Calculated properties

We ran r2SCAN on Rb2KNaAu4Se2S2 (space group Imm2) (remark: doubtful: the cell and its end members may not have kept one structure) and found that its energy relative to the composition-weighted average of RbKAu2SeS and RbNaAu2SeS in their Amm2 forms is 3.948 meV per atom.